{"compound": "cubic Ba₂ZrSnO₆", "space_group": "No. 225", "system": "[001]–[110] shear strain: +2.4%", "method": "DFT (PBEsol)", "remark": "without LO-TO splitting", "maximum zone-center phonon frequency (no LO-TO splitting) [cm-1]": 770}
{"compound": "Mg4HfTiO8", "space_group": "C2/m", "method": "r2SCAN meta-GGA", "lattice parameter a [Å]": 10.49, "lattice constant b [Å]": 5.991, "lattice parameter c [Å]": 6.118, "crystal density [g/cm3]": 4.779, "average nearest-neighbor distance ⟨dNN⟩ [Å]": 1.987, "lattice angle β of the conventional cell [°]": 125.3}